Relaxed structures from a DFT study of CCCH2CH2C(O)O adsorbed on Ir(100)

They can include metastable forms and reference structures, such as a clean host or a free molecule. Learned potentials proposed many of the starting structures, and made any amorphous part.

A slab (C5H4Ir80O2), relaxed in rev-vdW-DF2 with the first 48 atoms held:
91
Lattice="10.9144 0 0 0 10.9144 0 0 0 25" pbc="T T F"
Ir 0 0 6
Ir 2.729 0 6
Ir 5.457 0 6
Ir 8.186 0 6
Ir 0 2.729 6
Ir 2.729 2.729 6
Ir 5.457 2.729 6
Ir 8.186 2.729 6
Ir 0 5.457 6
Ir 2.729 5.457 6
Ir 5.457 5.457 6
Ir 8.186 5.457 6
Ir 0 8.186 6
Ir 2.729 8.186 6
Ir 5.457 8.186 6
Ir 8.186 8.186 6
Ir 1.364 1.364 7.929
Ir 4.093 1.364 7.929
Ir 6.822 1.364 7.929
Ir 9.55 1.364 7.929
Ir 1.364 4.093 7.929
Ir 4.093 4.093 7.929
Ir 6.822 4.093 7.929
Ir 9.55 4.093 7.929
Ir 1.364 6.822 7.929
Ir 4.093 6.822 7.929
Ir 6.822 6.822 7.929
Ir 9.55 6.822 7.929
Ir 1.364 9.55 7.929
Ir 4.093 9.55 7.929
Ir 6.822 9.55 7.929
Ir 9.55 9.55 7.929
Ir 0 0 9.859
Ir 2.729 0 9.859
Ir 5.457 0 9.859
Ir 8.186 0 9.859
Ir 0 2.729 9.859
Ir 2.729 2.729 9.859
Ir 5.457 2.729 9.859
Ir 8.186 2.729 9.859
Ir 0 5.457 9.859
Ir 2.729 5.457 9.859
Ir 5.457 5.457 9.859
Ir 8.186 5.457 9.859
Ir 0 8.186 9.859
Ir 2.729 8.186 9.859
Ir 5.457 8.186 9.859
Ir 8.186 8.186 9.859
Ir 1.351 1.359 11.796
Ir 4.093 1.351 11.796
Ir 6.836 1.355 11.796
Ir 9.55 1.373 11.811
Ir 1.361 4.092 11.82
Ir 4.091 4.094 11.788
Ir 6.828 4.088 11.817
Ir 9.552 4.091 11.823
Ir 1.381 6.832 11.84
Ir 4.091 6.835 11.833
Ir 6.809 6.835 11.837
Ir 9.552 6.812 11.813
Ir 4.093 9.54 11.844
Ir 6.81 9.545 11.827
Ir 1.371 9.55 11.819
Ir 9.548 9.555 11.8
Ir 2.716 0.031 13.628
Ir 5.468 0.026 13.633
Ir 8.192 0.004 13.636
Ir 10.909 0.005 13.635
Ir -0.001 2.721 13.638
Ir 8.188 2.721 13.638
Ir -0.001 5.46 13.644
Ir 8.19 5.459 13.641
Ir 8.211 8.191 13.632
Ir 10.887 8.194 13.629
Ir 2.715 2.712 13.714
Ir 5.476 2.704 13.71
Ir 2.732 5.468 13.73
Ir 5.454 5.457 13.693
Ir 2.672 8.225 13.695
Ir 5.512 8.22 13.714
C 4.104 3.686 14.775
C 4.098 4.987 15.305
O 2.934 8.079 15.729
O 5.197 7.931 15.755
C 4.04 7.682 16.224
C 4.31 5.288 16.774
H 5.382 5.102 16.956
C 3.939 6.689 17.342
H 3.755 4.53 17.35
H 2.911 6.695 17.722
H 4.632 6.938 18.157

A slab (C5H4Ir80O2), relaxed in rev-vdW-DF2 with the first 48 atoms held:
91
Lattice="10.9144 0 0 0 10.9144 0 0 0 25" pbc="T T F"
Ir 0 0 6
Ir 2.729 0 6
Ir 5.457 0 6
Ir 8.186 0 6
Ir 0 2.729 6
Ir 2.729 2.729 6
Ir 5.457 2.729 6
Ir 8.186 2.729 6
Ir 0 5.457 6
Ir 2.729 5.457 6
Ir 5.457 5.457 6
Ir 8.186 5.457 6
Ir 0 8.186 6
Ir 2.729 8.186 6
Ir 5.457 8.186 6
Ir 8.186 8.186 6
Ir 1.364 1.364 7.929
Ir 4.093 1.364 7.929
Ir 6.822 1.364 7.929
Ir 9.55 1.364 7.929
Ir 1.364 4.093 7.929
Ir 4.093 4.093 7.929
Ir 6.822 4.093 7.929
Ir 9.55 4.093 7.929
Ir 1.364 6.822 7.929
Ir 4.093 6.822 7.929
Ir 6.822 6.822 7.929
Ir 9.55 6.822 7.929
Ir 1.364 9.55 7.929
Ir 4.093 9.55 7.929
Ir 6.822 9.55 7.929
Ir 9.55 9.55 7.929
Ir 0 0 9.859
Ir 2.729 0 9.859
Ir 5.457 0 9.859
Ir 8.186 0 9.859
Ir 0 2.729 9.859
Ir 2.729 2.729 9.859
Ir 5.457 2.729 9.859
Ir 8.186 2.729 9.859
Ir 0 5.457 9.859
Ir 2.729 5.457 9.859
Ir 5.457 5.457 9.859
Ir 8.186 5.457 9.859
Ir 0 8.186 9.859
Ir 2.729 8.186 9.859
Ir 5.457 8.186 9.859
Ir 8.186 8.186 9.859
Ir 6.833 1.348 11.8
Ir 1.367 1.372 11.827
Ir 4.097 1.359 11.817
Ir 9.55 1.364 11.813
Ir 1.344 4.09 11.799
Ir 4.093 4.08 11.782
Ir 6.834 4.089 11.801
Ir 9.546 4.084 11.809
Ir 1.359 6.847 11.819
Ir 4.1 6.825 11.836
Ir 6.821 6.831 11.812
Ir 9.545 6.823 11.802
Ir 6.794 9.53 11.841
Ir 1.381 9.551 11.835
Ir 9.545 9.558 11.802
Ir 4.086 9.531 11.852
Ir 5.463 0.011 13.646
Ir 10.906 0.004 13.639
Ir 8.193 2.717 13.633
Ir 10.899 2.731 13.638
Ir 2.69 5.439 13.616
Ir 8.194 5.46 13.629
Ir 10.895 5.467 13.624
Ir 8.201 8.185 13.634
Ir 10.883 8.192 13.63
Ir 8.191 10.912 13.64
Ir 2.718 0.034 13.651
Ir 5.5 2.662 13.727
Ir 5.484 5.385 13.699
Ir 2.67 8.219 13.717
Ir 5.489 8.225 13.72
Ir 2.683 2.75 13.769
C 4.496 3.955 14.787
C 3.223 4.29 15.265
O 5.112 7.226 15.598
O 2.902 7.684 15.745
C 3.945 7.045 16.1
C 2.842 4.779 16.634
H 1.799 5.127 16.619
C 3.787 5.932 17.12
H 4.784 5.531 17.346
H 2.918 3.959 17.369
H 3.356 6.354 18.041

A slab (C5H4Ir80O2), relaxed in rev-vdW-DF2 with the first 48 atoms held:
91
Lattice="10.9144 0 0 0 10.9144 0 0 0 25" pbc="T T F"
Ir 0 0 6
Ir 2.729 0 6
Ir 5.457 0 6
Ir 8.186 0 6
Ir 0 2.729 6
Ir 2.729 2.729 6
Ir 5.457 2.729 6
Ir 8.186 2.729 6
Ir 0 5.457 6
Ir 2.729 5.457 6
Ir 5.457 5.457 6
Ir 8.186 5.457 6
Ir 0 8.186 6
Ir 2.729 8.186 6
Ir 5.457 8.186 6
Ir 8.186 8.186 6
Ir 1.364 1.364 7.929
Ir 4.093 1.364 7.929
Ir 6.822 1.364 7.929
Ir 9.55 1.364 7.929
Ir 1.364 4.093 7.929
Ir 4.093 4.093 7.929
Ir 6.822 4.093 7.929
Ir 9.55 4.093 7.929
Ir 1.364 6.822 7.929
Ir 4.093 6.822 7.929
Ir 6.822 6.822 7.929
Ir 9.55 6.822 7.929
Ir 1.364 9.55 7.929
Ir 4.093 9.55 7.929
Ir 6.822 9.55 7.929
Ir 9.55 9.55 7.929
Ir 0 0 9.859
Ir 2.729 0 9.859
Ir 5.457 0 9.859
Ir 8.186 0 9.859
Ir 0 2.729 9.859
Ir 2.729 2.729 9.859
Ir 5.457 2.729 9.859
Ir 8.186 2.729 9.859
Ir 0 5.457 9.859
Ir 2.729 5.457 9.859
Ir 5.457 5.457 9.859
Ir 8.186 5.457 9.859
Ir 0 8.186 9.859
Ir 2.729 8.186 9.859
Ir 5.457 8.186 9.859
Ir 8.186 8.186 9.859
Ir 1.374 1.35 11.798
Ir 4.1 1.359 11.806
Ir 6.813 1.372 11.805
Ir 9.541 1.36 11.796
Ir 1.383 4.087 11.779
Ir 4.099 4.086 11.823
Ir 9.543 4.087 11.823
Ir 1.363 6.841 11.808
Ir 4.091 6.82 11.811
Ir 6.831 6.813 11.839
Ir 9.536 6.832 11.836
Ir 6.833 9.536 11.825
Ir 1.357 9.55 11.825
Ir 4.095 9.556 11.803
Ir 9.545 9.557 11.817
Ir 6.837 4.114 11.852
Ir 5.456 0.005 13.637
Ir 8.182 0.019 13.629
Ir 10.908 0.019 13.628
Ir 5.455 2.719 13.641
Ir 8.186 2.705 13.639
Ir 0.03 5.463 13.618
Ir 2.755 8.203 13.636
Ir 5.434 8.192 13.638
Ir 2.741 10.913 13.635
Ir 2.751 2.706 13.728
Ir 10.912 2.714 13.709
Ir 8.152 5.426 13.725
Ir 5.42 5.462 13.653
Ir 0.072 8.219 13.667
Ir 8.104 8.226 13.698
Ir 2.721 5.508 13.76
C 1.4 3.673 14.795
C 1.256 4.997 15.257
O 9.517 7.963 15.315
O 8.923 5.828 15.775
C 9.736 6.784 15.876
H 0.688 7.582 16.518
C 0.848 5.405 16.653
C 0.056 6.716 16.76
H 0.235 4.577 17.05
H 1.742 5.478 17.295
H 10.628 6.837 17.803

A slab (C5H4Ir80O2), relaxed in rev-vdW-DF2 with the first 48 atoms held:
91
Lattice="10.9144 0 0 0 10.9144 0 0 0 25" pbc="T T F"
Ir 0 0 6
Ir 2.729 0 6
Ir 5.457 0 6
Ir 8.186 0 6
Ir 0 2.729 6
Ir 2.729 2.729 6
Ir 5.457 2.729 6
Ir 8.186 2.729 6
Ir 0 5.457 6
Ir 2.729 5.457 6
Ir 5.457 5.457 6
Ir 8.186 5.457 6
Ir 0 8.186 6
Ir 2.729 8.186 6
Ir 5.457 8.186 6
Ir 8.186 8.186 6
Ir 1.364 1.364 7.929
Ir 4.093 1.364 7.929
Ir 6.822 1.364 7.929
Ir 9.55 1.364 7.929
Ir 1.364 4.093 7.929
Ir 4.093 4.093 7.929
Ir 6.822 4.093 7.929
Ir 9.55 4.093 7.929
Ir 1.364 6.822 7.929
Ir 4.093 6.822 7.929
Ir 6.822 6.822 7.929
Ir 9.55 6.822 7.929
Ir 1.364 9.55 7.929
Ir 4.093 9.55 7.929
Ir 6.822 9.55 7.929
Ir 9.55 9.55 7.929
Ir 0 0 9.859
Ir 2.729 0 9.859
Ir 5.457 0 9.859
Ir 8.186 0 9.859
Ir 0 2.729 9.859
Ir 2.729 2.729 9.859
Ir 5.457 2.729 9.859
Ir 8.186 2.729 9.859
Ir 0 5.457 9.859
Ir 2.729 5.457 9.859
Ir 5.457 5.457 9.859
Ir 8.186 5.457 9.859
Ir 0 8.186 9.859
Ir 2.729 8.186 9.859
Ir 5.457 8.186 9.859
Ir 8.186 8.186 9.859
Ir 1.359 1.37 11.794
Ir 4.1 1.369 11.801
Ir 6.833 1.369 11.799
Ir 9.549 1.359 11.809
Ir 1.373 4.104 11.834
Ir 4.089 4.089 11.819
Ir 6.827 4.085 11.799
Ir 9.569 4.111 11.832
Ir 1.35 6.81 11.809
Ir 4.088 6.813 11.82
Ir 6.817 6.825 11.811
Ir 9.54 6.833 11.823
Ir 1.365 9.548 11.822
Ir 4.094 9.547 11.793
Ir 9.556 9.54 11.843
Ir 6.818 9.56 11.821
Ir 0.003 0.024 13.637
Ir 8.181 0.012 13.64
Ir 0.002 2.715 13.635
Ir 2.729 2.693 13.631
Ir 5.473 2.728 13.63
Ir 8.188 2.728 13.634
Ir 5.487 5.44 13.626
Ir 8.17 5.456 13.634
Ir 8.151 8.185 13.643
Ir 2.721 0 13.724
Ir 5.477 0.023 13.726
Ir 2.768 5.389 13.671
Ir 10.877 5.426 13.703
Ir 5.435 8.143 13.737
Ir 10.896 8.248 13.689
Ir 2.674 8.122 13.774
C 4.116 10.008 14.82
O 0.45 6.926 15.261
C 4.084 8.675 15.272
C 1.846 7.049 15.524
O 2.435 5.843 15.597
C 3.752 8.146 16.647
C 2.223 7.93 16.714
H 1.686 8.888 16.657
H 4.261 7.185 16.802
H 4.088 8.852 17.421
H 1.936 7.412 17.646

A slab (C5H4Ir80O2), relaxed in rev-vdW-DF2 with the first 48 atoms held:
91
Lattice="10.9144 0 0 0 10.9144 0 0 0 25" pbc="T T F"
Ir 0 0 6
Ir 2.729 0 6
Ir 5.457 0 6
Ir 8.186 0 6
Ir 0 2.729 6
Ir 2.729 2.729 6
Ir 5.457 2.729 6
Ir 8.186 2.729 6
Ir 0 5.457 6
Ir 2.729 5.457 6
Ir 5.457 5.457 6
Ir 8.186 5.457 6
Ir 0 8.186 6
Ir 2.729 8.186 6
Ir 5.457 8.186 6
Ir 8.186 8.186 6
Ir 1.364 1.364 7.929
Ir 4.093 1.364 7.929
Ir 6.822 1.364 7.929
Ir 9.55 1.364 7.929
Ir 1.364 4.093 7.929
Ir 4.093 4.093 7.929
Ir 6.822 4.093 7.929
Ir 9.55 4.093 7.929
Ir 1.364 6.822 7.929
Ir 4.093 6.822 7.929
Ir 6.822 6.822 7.929
Ir 9.55 6.822 7.929
Ir 1.364 9.55 7.929
Ir 4.093 9.55 7.929
Ir 6.822 9.55 7.929
Ir 9.55 9.55 7.929
Ir 0 0 9.859
Ir 2.729 0 9.859
Ir 5.457 0 9.859
Ir 8.186 0 9.859
Ir 0 2.729 9.859
Ir 2.729 2.729 9.859
Ir 5.457 2.729 9.859
Ir 8.186 2.729 9.859
Ir 0 5.457 9.859
Ir 2.729 5.457 9.859
Ir 5.457 5.457 9.859
Ir 8.186 5.457 9.859
Ir 0 8.186 9.859
Ir 2.729 8.186 9.859
Ir 5.457 8.186 9.859
Ir 8.186 8.186 9.859
Ir 1.355 1.372 11.793
Ir 4.1 1.376 11.803
Ir 6.828 1.366 11.809
Ir 9.543 1.36 11.808
Ir 1.365 4.099 11.827
Ir 4.083 4.092 11.825
Ir 6.824 4.084 11.803
Ir 9.566 4.111 11.833
Ir 1.352 6.81 11.835
Ir 4.088 6.798 11.815
Ir 6.817 6.823 11.814
Ir 9.548 6.828 11.829
Ir 9.557 9.538 11.844
Ir 1.354 9.56 11.814
Ir 4.107 9.556 11.778
Ir 6.823 9.56 11.822
Ir 8.182 0.01 13.643
Ir 10.912 0.03 13.641
Ir 0 2.71 13.637
Ir 2.724 2.699 13.631
Ir 5.469 2.727 13.635
Ir 8.184 2.725 13.639
Ir 5.482 5.438 13.631
Ir 8.166 5.453 13.637
Ir 2.74 8.186 13.622
Ir 8.16 8.182 13.645
Ir 2.721 0.016 13.714
Ir 5.466 0.01 13.733
Ir 2.772 5.409 13.687
Ir 10.865 5.403 13.701
Ir 5.447 8.137 13.745
Ir 10.906 8.248 13.687
C 4.094 9.946 14.807
C 4.006 8.61 15.25
O 0.431 6.767 15.412
O 2.386 5.69 15.732
C 1.647 6.716 15.895
C 3.689 8.038 16.611
H 1.589 8.73 16.647
H 4.209 7.077 16.73
C 2.167 7.81 16.806
H 4.057 8.722 17.393
H 1.99 7.475 17.844
